First-principles data

Formula & Space group & Method & Remark & Excess enthalpy over a mechanical mixture of Immm Y$_2$ScN$_3$ and Immm Y$_2$AlN$_3$ [meV per atom] \\
\hline
AlN$_6$ScY$_4$ & #12 & AM05 & doubtful: the cell and its end members may not have kept one structure & 15.80 \\